compound  method  total energy change from the initial state [eV]
Si: silicon with 3 B added and 1 Si removed, in charge state −1, structure 41cbb6  Ours   (PBEsol)  -0.24
HfO2: monoclinic HfO2 with 2 F and 1 N added, and 2 O removed, in charge state −1, structure ee0979  Ours   (PBEsol)  0.18
SiO2: α-quartz with 1 N and 2 Si added, and 1 O removed, in charge state −1, structure 374027  Ours   (PBEsol)  -4.75